Calculated properties

With PBEsol, we obtain for a sheet of Cd2SSe a mean nearest-neighbour distance of 2.663 Å, a thickness between the outermost atoms of 3.128 Å, a cell parameter a of 3.790 Å and an average distance from the Cd site to the atoms in its nearest-neighbour shell of 2.705 Å.

Calculations on rhombohedral PbSnSeTe in R3m (at the lattice parameters of CdSnSeTe) with PBEsol yield a mean nearest-neighbour distance of 2.935 Å and an average Pb-site bond length (6 nearest neighbors) of 3.024 Å.

Calculations on rhombohedral Mg2AsBr in R-3m ((10-10) plane strained biaxially by +1%, remaining dimensions unchanged) with PBE yield a mean nearest-neighbour distance of 2.771 Å, a shortest center-to-vertex distance in the As coordination polyhedron of 2.655 Å and a distance from As to its farthest first-shell neighbor of 2.661 Å.

Calculations on a sheet of FeTe with PBEsol (remark: doubtful: the cells may be in different spin or electronic states, so their differences needn't come from the stated change) yield a mean nearest-neighbour distance of 2.531 Å, a thickness between the outermost atoms of 3.621 Å and an average Te-site bond length (4 nearest neighbors) of 2.541 Å.

Calculations on trigonal GaAl$_{2}$N$_{3}$ in P3m1 ([11$\bar{2}$0], [1$\bar{1}$00] shear strain component = +1.5%) with PBEsol yield a mean nearest-neighbour distance of 1.899 Å, a shortest center-to-vertex distance in the N coordination polyhedron of 1.887 Å and a distance from N to its farthest first-shell neighbor of 1.955 Å.

Calculations on rhombohedral Al$_{3}$NO$_{3}$ in R$\bar{3}$m (uniaxially strained by +2% along [0001], zero transverse strain) with PBEsol yield a mean nearest-neighbour distance of 1.868 Å, a shortest center-to-vertex distance in the Al coordination polyhedron of 1.844 Å and a distance from Al to its farthest first-shell neighbor of 1.990 Å.

With PBEsol, we obtain for a 2D sheet of SnPtSe$_{4}$ (ε$_{biax}$ = +2% in plane) a mean nearest-neighbour distance of 2.552 Å, a thickness between the outermost atoms of 2.932 Å, a shortest center-to-vertex distance in the Se coordination polyhedron of 2.515 Å and a distance from Se to its farthest first-shell neighbor of 2.725 Å.

With r2SCAN, we obtain for RuCoAl2 in P4/mmm (+6.75% shear strain between [110] and [001]) a mean nearest-neighbour distance of 2.424 Å, a shortest center-to-vertex distance in the Co coordination polyhedron of 2.406 Å and a distance from Co to its farthest first-shell neighbor of 2.589 Å.